Computed values

ordered In0.2Ga0.2Al0.6N (R3m, no. 160) was studied in MACE-MPA-0 (machine-learned potential), where its softest optical mode frequency at q = 0 (negative if unstable) equals 75.79 cm^-1.
HfWN2 (Cm, no. 8) was studied in PET-OMAD-S (machine-learned potential), where its ΔHf equals -1.0 eV per atom.